We ran r²SCAN on Sr2MgRh4Bi3 in P-4m2, no. 115 and found that its volume is 23 Å³/atom.
When Ca4AsTe2Br in P2/m is calculated with r2SCAN+rVV10, the electron effective mass is 0.41 m_e.